formula & symmetry & functional & remark & result & observed \\
\hline
rubidium hexafluorozirconate & P$\bar{3}$m1 & r2SCAN+rVV10 & without LO-TO splitting & top optical phonon 582 cm⁻¹ & - \\
chalcopyrite copper indium selenide & I$\bar{4}$2d & revTPSS & - & elastic constant C33 75.6 GPa; elastic constant C44 29.1 GPa; elastic constant C66 28.9 GPa & - \\
hcp zinc metal & P6$_3$/mmc & B3LYP & the same as without the splitting, since it has no polar mode & highest phonon at Γ with LO-TO splitting 88.0 cm⁻¹ & - \\
osmium diselenide & Pa$\bar{3}$ & rev-vdW-DF2 & - & lattice constant a 5.995 Å & a = 5.945 Å (pyrite type) \\